According to r²SCAN+U, Li₂TiV₂O₆ in P1̄ has an E_above_hull of 43 meV atom⁻¹ and a density ρ of 3.96 g/cm3.

At the DFT-r2SCAN level, ZrTiN in C2/m shows an average volume per atom of 14.4 A^3/atom.

At the DFT-r2SCAN level, Y₂AgGa₃ in P6₃/mmc shows an average Bader charge of Y of 1.64 e, an average Bader charge of Ag of -1.03 e and an average Bader charge of Ga of -0.75 e.

According to r²SCAN+rVV10, K₃BiAs₆Se₁₂ in P3̄ has a single-crystal elastic constant C11 of 47.5 GPa, a single-crystal elastic constant C12 of 14.2 GPa, a single-crystal elastic constant C13 of 9.8 GPa, a single-crystal elastic constant C33 of 23.0 GPa, a single-crystal elastic constant C44 of 8.9 GPa and a single-crystal elastic constant C14 of 0.9 GPa.

At the DFT-r2SCAN level, Zr3AuZn2 in P4/mmm shows a (ρλ)_max (worst transport axis) of 22.6 ×10⁻¹⁶ Ω m².

According to DFT-r2SCAN, YZr in Cmcm has a (ρλ)_max (worst transport axis) of 20.5 ×10⁻¹⁶ Ω m².

At the DFT-HSE06 level, MgIrO₄ in P2₁/c shows a computed minimum direct energy gap of 0.85 eV.

At the r²SCAN+U level, Cs₃SrPu₂Br₉ in P3̄m1 shows a Pu atomic magnetic moment μ(Pu) of 5.55 Bohr magnetons.

At the DFT-r2SCAN level, MgNiRuSi in F4̄3m shows a plasma energy of 4.76 eV, a root-mean-square Fermi velocity of 5.07 ×10⁵ m/s and an interconnect figure of merit ρλ of 13.3 ×10⁻¹⁶ Ω m².

At the DFT-r2SCAN level, BaPt₅Si₂ in Immm shows a single-crystal elastic constant C11 of 200 GPa, a single-crystal elastic constant C12 of 115 GPa, a single-crystal elastic constant C13 of 92.6 GPa, a single-crystal elastic constant C22 of 315 GPa, a single-crystal elastic constant C23 of 90.2 GPa and a single-crystal elastic constant C33 of 161 GPa.

According to r²SCAN+rVV10, C4H16CaCl2N8O4 in P21/c has an occupation n_1s per H atom of 0.5, an occupied H 1s band center relative to the valence band maximum of -7.22 eV, an occupation n_3p per Cl atom of 5.7 and an occupied Cl 3p band center relative to the valence band maximum of -0.82 eV.

At the DFT-r2SCAN level, Zr2FeAg in P4/mmm shows an ε1 at 633 nm of 0.50 and an ε2 at 633 nm of 17.

At the DFT-r2SCAN level, CaRu(BO₃)₂ in R3̄ shows a formation energy per atom of -2.34 eV per atom.

At the DFT-r2SCAN level, CsRhF₆ in R3̄ shows a principal EFG component Vzz at the F site of 18.0 ×10²¹ V/m² and a ηQ(F) of 0.48.

According to r²SCAN+U+rVV10, AgFe2Br8 in C2/m has a spacing between the uppermost valence band and the next one of like spin of 0.04 eV.

At the DFT-r2SCAN level, Zr₆ZnAl in P4/mmm shows a principal EFG component Vzz at the Zn site of 0.33 ×10²¹ V/m², a ηQ(Zn) of 0.00, an absolute value of the nuclear quadrupole coupling constant of zinc of 0.972 MHz, a highest-frequency Zn NQR line of 0.292 MHz, a principal EFG component Vzz at the Al site of -0.08 ×10²¹ V/m² and a ηQ(Al) of 0.00.

At the r²SCAN+U level, Eu₃Mn₂AmO₈ in Amm2 shows an average volume of europium atoms by Bader partitioning of 16.2 Å³, an average volume of manganese atoms by Bader partitioning of 7.3 Å³, an average volume of americium atoms by Bader partitioning of 17.9 Å³ and an average volume of oxygen atoms by Bader partitioning of 12.6 Å³.

According to r²SCAN+rVV10, TiV₃Se₈ in R3̄m has a shear modulus μ of 19.6 GPa, a Young's modulus of elasticity of 50.2 GPa, a Poisson's ratio (μ) of 0.28, a density ρ of 5.40 g/cm3, an incompressibility K of 33.2 GPa and a universal elastic anisotropy (AU) of 3.8.

According to DFT-r2SCAN, FeRhCu in P4/nmm has a magnetization of 1.21 T and a DOS spin polarization at EF of -50 %.

According to DFT-r2SCAN, Zr6AgBi2 in P-62m has a (ρλ)_max (worst transport axis) of 54.8 ×10⁻¹⁶ Ω m².

According to r²SCAN+U, Mn3SnO8 in P63mc has a magnetic moment of 0.75 μB/atom.

According to DFT-r2SCAN, Sc₃CrS₆ in R3̄ has a VB effective density of states at 300 K of 1.3e+19 cm^-3, a spacing between the uppermost valence band and the next one of like spin of 0.09 eV and an energy separation between the spin-up and spin-down valence-band maxima of 0.02 eV.

According to DFT-r2SCAN, Y₂CoNi₃Ge₄ in P4̄m2 has an average volume per atom of 15.8 A^3/atom.

According to DFT-r2SCAN, MnNi3Ga2 in P4/mmm has an average volume per atom of 12.1 A^3/atom.